Computed values

Within DFT-PBEsol, ordered Zr$_{0.5}$Ti$_{0.5}$C (R$\bar{3}$m, #166) is found to have a formation energy from the elements of -0.9 eV per atom.